According to HSE06 on r2SCAN geometries, an O atom (bonded to 1 In and 2 Ga; 3.45 Å from the defect) at an O vacancy holding one H (charge +1; as H on metal; the missing O was bonded to 2 In, 1 Ga and 1 Zn; nearest metals Ga at 1.8 Å, In at 2.2 Å, In at 2.6 Å, Zn at 3.6 Å and Zn at 3.7 Å) in low-density amorphous InGaZnO4 (5.53 g/cm³) (remark: such values missed their lab check; a learned potential made the glass; includes a lasting rearrangement of the glass) has an oxygen-17 quadrupolar coupling C_Q of 4.83 MHz.
At the transition-state theory on optB88-vdW//r2SCAN+rVV10 level, the reaction OH* + OctPO3H2 → C8H18O3P* + H2O (OctPO3H2 = octylphosphonic acid) on amorphous SiO2 with 4.1 OH per nm² (2.90 nm² cell, gas at 10 Pa) (remark: r2SCAN+rVV10 missed its lab check on sticking probabilities; one patch of a glass that a learned potential made; the slab has a lower form; with estimated vibrations) shows an Arrhenius parameter Ea for the rate constant from the adsorbed state at 250 °C of 1.05 eV, a log10 of the forward rate constant from the adsorbed state (s⁻¹) at 250 °C of 1.6, a base-10 logarithm of the reverse rate coefficient in s⁻¹ at 250 °C of 7.0 and a log10 of the reaction probability per impingement at T = 250 °C of -1.0.